{"compound": "TiNbS4", "space_group": "P2/m", "method": "HSE06+D3(BJ)", "density of electronic states g(E) within roughly 0.4 eV on either side of the Fermi level [states/eV per atom]": 0.315}
{"compound": "Zr15C10N2O3", "space_group": "Cm", "system": "dopants close together", "method": "BLYP", "density of electronic states g(E) within roughly 0.4 eV on either side of the Fermi level [states/eV per atom]": 0.304}
{"compound": "Mo2RhNi", "space_group": "Pmmm", "system": "neutral vacancy on the nickel sublattice (V_Ni), supercell size: 32 atoms", "method": "HSE12", "density of electronic states g(E) within roughly 0.4 eV on either side of the Fermi level [states/eV per atom]": 0.423}
{"compound": "ordered Sn0.4Si0.1Ge0.5", "space_group": "Cm", "method": "optPBE-vdW", "density of electronic states g(E) within roughly 0.4 eV on either side of the Fermi level [states/eV per atom]": 0.091}
{"compound": "CoNi3Al2", "space_group": "P4mm", "system": "silicon-on-aluminum substitution (Si_Al) (next to 4 Co and 4 Ni), 1/8 substitution", "method": "PBEsol", "remark": "doubtful", "density of electronic states g(E) within roughly 0.4 eV on either side of the Fermi level [states/eV per atom]": 1.060, "total spin moment per cell [μ_B]": 0.007, "highest spin moment of any atom [μ_B]": 0.002}
{"compound": "Mg2Co3Ga", "space_group": "R-3m", "method": "HSE06", "density of electronic states g(E) within roughly 0.4 eV on either side of the Fermi level [states/eV per atom]": 0.303, "degree of spin polarisation around EF [%]": -8.43, "highest spin moment of any atom [μ_B]": 1.960}
{"compound": "Ir2Rh7", "space_group": "P-31m", "method": "vdW-DF3-opt2", "density of electronic states g(E) within roughly 0.4 eV on either side of the Fermi level [states/eV per atom]": 1.275}
{"compound": "Ti4AlAsN2", "space_group": "P-6m2", "system": "neutral aluminum-on-titanium antisite defect (Al_Ti) (site 1 of 2), supercell size: 32 atoms", "method": "r2SCAN", "density of electronic states g(E) within roughly 0.4 eV on either side of the Fermi level [states/eV per atom]": 0.419}
{"compound": "Ti5NbIr6", "space_group": "Immm", "method": "r2SCAN", "density of electronic states g(E) within roughly 0.4 eV on either side of the Fermi level [states/eV per atom]": 0.571}
{"compound": "Co3GaGe2", "space_group": "P6/mmm", "system": "neutral Ge vacancy, 36-atom cell", "method": "EV93", "density of electronic states g(E) within roughly 0.4 eV on either side of the Fermi level [states/eV per atom]": 0.848, "degree of spin polarisation around EF [%]": -38.50, "highest spin moment of any atom [μ_B]": 1.176}
{"compound": "CrIr7", "space_group": "Fm-3m", "system": "platinum-on-iridium substitution (Pt_Ir) (next to 12 Ir), 1/28 substitution", "method": "PBEsol", "density of electronic states g(E) within roughly 0.4 eV on either side of the Fermi level [states/eV per atom]": 0.879, "degree of spin polarisation around EF [%]": 12.16, "highest spin moment of any atom [μ_B]": 1.829}
{"compound": "TiMnTe8", "space_group": "P422", "method": "rev-vdW-DF2", "density of electronic states g(E) within roughly 0.4 eV on either side of the Fermi level [states/eV per atom]": 0.530, "degree of spin polarisation around EF [%]": 27.48, "highest spin moment of any atom [μ_B]": 2.919, "mixing energy relative to TiTe4 and MnTe4 in the P4/mcc structure [meV per atom]": 9.245}